Calculated properties

Within r2SCAN, an In atom (bonded to 7 O; to 6 O without the defect; 3.64 Å from the defect) at an O vacancy holding one H (charge +1; as H on metal; the missing O was bonded to 2 Ga and 1 Zn; nearest metals Ga at 1.7 Å, Zn at 1.8 Å, Ga at 2.1 Å, Zn at 3.6 Å and In at 3.6 Å) in amorphous InGaZnO4 (cooled at 3 K/ps) (remark: not checked against measurements; a learned potential made the glass; includes a lasting rearrangement of the glass; without the cell's charged background, about 0.2 eV higher per unit of positive charge; with the core hole its sign may differ) is found to have an initial-state In 1s binding-energy shift (relative to its element's mean in the defect-free film) of 0.15 eV and an initial-state In 1s binding-energy shift (relative to the same atom without the defect) of -0.04 eV.